Crystal & Symmetry & Functional & Bulk modulus [GPa] \\
\hline
PbSbTeSeI & R-3m & r2SCAN+rVV10 & 26 \\
sinoite (Si$_{2}$ON$_{2}$) & - & r2SCAN meta-GGA & 136 \\
K$_{2}$ZnGeO$_{4}$ & Pca2$_{1}$, no. 29 & r2SCAN meta-GGA & 62 \\
Gd$_{5}$Ru$_{2}$O$_{12}$ & C2/m, no. 12 & r2SCAN meta-GGA & 162 \\
Li$_{2}$ZnSnSe$_{4}$ & I$\bar{4}$, no. 82 & r2SCAN+rVV10 & 38 \\
Li2Ca2SiTe & Pmc21 & r2SCAN meta-GGA & 34 \\
Y$_{5}$Te$_{4}$Se$_{4}$ & P2/m, no. 10 & r2SCAN+rVV10 & 31 \\
Mg$_{4}$Cd$_{10}$SnTe$_{16}$ & Cm, no. 8 & r2SCAN+rVV10 & 35 \\
CrCo$_{6}$IrAs$_{24}$ & P$\bar{1}$, no. 2 & r2SCAN meta-GGA & 119 \\
RbNi2B2 & Cmcm & r2SCAN meta-GGA & 74 \\
MoBeSi & Pnma, no. 62 & r2SCAN meta-GGA & 199 \\
RhCu$_{12}$Ga$_{3}$ & Pmm2, no. 25 & r2SCAN meta-GGA & 161 \\
PdSeO$_{4}$ & C2/c, no. 15 & r2SCAN+rVV10 & 29 \\
HfSn4O10 & Pmma & r2SCAN meta-GGA & 211 \\
CsScWO$_{3}$F$_{4}$ & P1, no. 1 & r2SCAN+rVV10 & 36 \\
Li$_{2}$YGe$_{2}$ & I4/mmm, no. 139 & r2SCAN meta-GGA & 55 \\
WSi$_{2}$P$_{4}$ & P6$_{3}$/mmc, no. 194 & r2SCAN meta-GGA & 41 \\
Mn$_{8}$Si$_{2}$B$_{3}$ & Pmmn, no. 59 & r2SCAN meta-GGA & 153 \\
Na$_{14}$Cd$_{3}$Sb$_{4}$O$_{20}$ & P1, no. 1 & r2SCAN meta-GGA & 83 \\
NaInS$_{2}$ & R$\bar{3}$m, no. 166 & r2SCAN meta-GGA & 53 \\
Mg2Al2Se5 & P-3m1 & r2SCAN+rVV10 & 40 \\
Ba$_{3}$PdAu$_{2}$Al$_{9}$ & P4/nmm, no. 129 & r2SCAN meta-GGA & 66 \\
TlRh$_{3}$O$_{6}$ & Cmcm, no. 63 & r2SCAN meta-GGA & 61 \\
SrCa$_{3}$Cd$_{2}$O$_{6}$ & C2/m, no. 12 & r2SCAN meta-GGA & 119 \\
double perovskite Ca$_{2}$ScTaO$_{6}$ & - & r2SCAN meta-GGA & 169 \\
Nb3AlC2 & P63/mmc & r2SCAN meta-GGA & 213 \\
NaNb$_{9}$C$_{6}$Se$_{6}$ & P$\bar{3}$1m, no. 162 & r2SCAN meta-GGA & 74 \\
Zr$_{4}$W$_{3}$Re$_{5}$ & R$\bar{3}$m, no. 166 & r2SCAN meta-GGA & 249 \\
LaVO3 & Pnma & r2SCAN meta-GGA & 180 \\
Ba$_{8}$Bi$_{2}$O$_{11}$ & P2$_{1}$/c, no. 14 & r2SCAN meta-GGA & 66 \\
CuMg$_{2}$AlTe$_{4}$ & I$\bar{4}$2m, no. 121 & r2SCAN+rVV10 & 47 \\
HgScIO$_{6}$ & P312, no. 149 & r2SCAN+rVV10 & 116 \\